According to PBEsol, Sc2TiZn3 (P4/mmm) has an elastic constant C33 of 128.0 GPa, an elastic constant C44 of 82.61 GPa, a νH of 0.281, a polycrystalline longitudinal elastic wave velocity vl of 5.418 km s⁻¹, a speed of sound (shear waves, polycrystal) of 2.993 km s⁻¹ and a Debye temperature derived from elastic moduli of 386.8 K.
According to HSE06, the neutral H interstitial in Sc₆IrO₁₂ (R-3, no. 148) (simulation box of 38 atoms) has a calculated largest energy gap near the Fermi level of 2.312 eV, a calculated HOMO-LUMO gap of 1.286 eV, a cell spin magnetic moment of 5 μB and a max. atomic spin moment ms of 1.411 μB.
According to HSE06, Cu₂Al₂SSe₃ (C2, no. 5) has a calculated largest energy gap near the Fermi level of 2.461 eV and a calculated HOMO-LUMO gap of 2.461 eV.
At the r2SCAN level, Cs₂TcBr₄I₂(100) surface (I4/mmm, no. 139) (3.9 Å thick film) shows an average nearest-neighbor distance ⟨dNN⟩ of 2.814 Å, a slab thickness between the outermost nuclei of 3.568 Å and a smallest interatomic separation of 2.521 Å.
At the PET-OMat-S (machine-learned potential) level, AuSn₂Bi (R-3m, no. 166) shows a mean atomic volume of 27.6 Å³/atom.
At the vdW-DF2 level, Zr3Se2 (I4/mmm) shows a D(E) averaged from about 0.4 eV below to about 0.4 eV above EF of 0.590 states/eV per atom.
According to r²SCAN+SOC, Ta₃V₃Si₂ (R32, no. 155) has a D(E) averaged from about 0.4 eV below to about 0.4 eV above EF of 1.061 states/eV per atom.
According to r²SCAN+rVV10, Au substituting for Sb in tetradymite-type Sb2SeTe2 (R-3m) (1 in 14) has a substitution energy E_sub of 1.18 eV.
According to rVV10, a neutral S vacancy in Mn₂SCl₂ (C2/m, no. 12) (simulation box of 30 atoms) has a cell spin magnetic moment of 0.000 μB and a max. atomic spin moment ms of 4.316 μB.
According to PBEsol, the neutral H interstitial in SrSc₂TiO₆ (Pmn2₁, no. 31) (40-atom supercell, elemental reference states) has an energy of formation of 1.06 eV.
According to HSE06+D3, a sheet of LaBrI2 (Cmcm) (2 layers) has an average nearest-neighbor distance ⟨dNN⟩ of 3.126 Å, a vertical height h between the lowest and highest atoms of 11.33 Å and an average interlayer spacing of 7.112 Å.
According to PBEsol, the (110) surface of Ag2In3 (C2/m) (9.0 Å film) has an electron work function of 4.06 eV.
According to HSE06+D3, a 2D form of PtSSe (R-3m, no. 166) (4L) has a calculated bandgap of 1.05 eV.
At the r²SCAN-L level, NbMnNiGa (F-43m, no. 216) shows a D(E) averaged from about 0.4 eV below to about 0.4 eV above EF of 0.830 states/eV per atom.
At the HSE06 level, Rh₂CoAl(11-20) surface (P3m1, no. 156) (5.4 Å thick film) shows a net magnetic moment μ of 0.88 μB per atom.
According to PET-MAD-S 1.6 (machine-learned potential), a neutral native S interstitial in Y₃AsS₂ (Immm, no. 71) (30-atom supercell, elemental reference states) has an energy of formation of 1.09 eV.